Computed values

r2SCAN meta-GGA gives a (130) slab of B1 Mo3 (Cmcm) a work function of 4.6 eV.
r2SCAN meta-GGA gives a (31-42) slab of C1 Cs4 I3 N1 (R3m) a surface energy of 0.1 J/m².
r2SCAN meta-GGA predicts that a (10-11) slab of Mn1 Sn4 Ti1 (P6222) has a surface energy of 0.8 J/m².
r2SCAN+rVV10 predicts that Ac2 O2 Se1 (I4/mmm) has a net moment of 0.0 μB per atom.
r2SCAN+rVV10 gives Cr1 Nb1 O7 Y1 (P21/c) a volume of 15 Å³ per atom.
r2SCAN+rVV10 gives Bi1 Fe1 (P4/nmm) a largest atomic moment of 2.75 μB, a magnetisation of 0.00 T, a size of the spin polarisation at Fermi level of 0.00 % and a lead of parallel spins over the best other order of -13 meV per magnetic atom.
HSE06 hybrid DFT predicts that K1 La1 O6 Re2 (Cmmm) has an energy of formation of -2.1 eV per atom.
HSE06 hybrid DFT predicts that glaserite-type K3Na(SeO4)2 has a theoretical least direct gap of 5.96 eV.
r2SCAN meta-GGA predicts that Lu2Ta5V3Fe20 (I-4m2) has a largest atomic moment of 2.56 μB, a magnetisation of 1.18 T and a size of the spin polarisation at Fermi level of 14 %.
r2SCAN meta-GGA gives Co2 Mn1 Pt1 (Fm-3m) an energy of formation of -0.2 eV per atom.
r2SCAN meta-GGA predicts that B3 K2 Na3 (P-4m2) has a volume of 32 Å³ per atom.
r2SCAN+U+rVV10 gives Fe8 H6 O15 (C2/m) a density of 4.34 g/cm³ and an energy above competing phases of 35 meV/atom.
HSE06 hybrid DFT predicts that C1 K1 N1 (Pmmn) has a theoretical band gap of 6.9 eV.
r2SCAN+U gives F5 Ir1 Ti1 (P4/nmm) a density of 6.43 g/cm³, an energy above competing phases of 220 meV/atom and a states at Fermi level of 0.27 per eV per atom.
r2SCAN meta-GGA gives MgB13H11 (C2/m) a net moment of 0.0 μB per atom.
r2SCAN meta-GGA predicts that H6 Sc1 Y2 (I4/mmm) has a bulk modulus of 89 GPa.